Simulation summary

- CaSb2S4 (R-3m): rev-vdW-DF2 CBM effective mass 0.27 m_0
- Sr2LaTaO6 (C2/m): HSE06 CBM effective mass 0.71 m_0
- NaGeP (P3m1): r2SCAN CBM effective mass 0.27 m_0
- Na2InGaS4 (I-42m): LDA CBM effective mass 0.22 m_0
- Cs3FO4S (P-43m): PBEsol CBM effective mass 0.45 m_0
- LaO6PoRh (P312): r2SCAN CBM effective mass 1.47 m_0
- BaO7SrV2 (C2): vdW-DF-C09 (remark: doubtful) CBM effective mass 2.45 m_0
- NaScIn2Cl6 (R3): optB88-vdW (remark: doubtful) CBM effective mass 2.94 m_0
- CdCu2GeSSe3 (Cm): PBEsol+U CBM effective mass 0.06 m_0
- K2TeSOF4 (Cm): PBEsol CBM effective mass 1.02 m_0
- Cd2MgSTe2 (I-4m2): PBEsol CBM effective mass 0.12 m_0
- Ca4ClPTe2 (I4/mmm): AK13 CBM effective mass 0.49 m_0